Computed values

With PBE, we obtain for a neutral V_{Se} center (site 1 of 3) in a sheet of As2Se3 (30-atom supercell) (remark: doubtful) an electron affinity of 4.36 eV. With LDA, we obtain for the (10-10) face of MoVN2 (No. 194) (thickness t = 4.8 Å) a work function Φ of 5.10 eV.